First-principles data

compound, symmetry, system, theory, remark, result
Co3NiSiGe, Pmn21, "neutral Ni-on-Co antisite (next to 5 Co, 3 Ge, 3 Ni and 2 Si), 24-atom cell", mTASK, -, N(E) within ~0.4 eV of EF 0.524 states/eV per atom; near-EF spin polarization -34.32 %; cell spin magnetic moment 11.39 Bohr magnetons; maximum atom-resolved spin moment 1.338 Bohr magnetons
Sc2Ir3Ga, "P-3m1, #164", -, OFR2, -, N(E) within ~0.4 eV of EF 0.190 states/eV per atom
Hf2Si (dihafnium silicide), "I4/mcm, #140", "lead-on-hafnium substitution, 1 in 16", r2SCAN, -, N(E) within ~0.4 eV of EF 0.428 states/eV per atom
NbWS4, "R3m, #160", "arsenic-on-sulfur substitution (site 3 of 8), 1 in 24", rVV10, doubtful: it relaxed to a cell whose proportions differ from the given one's by over 8%, N(E) within ~0.4 eV of EF 0.407 states/eV per atom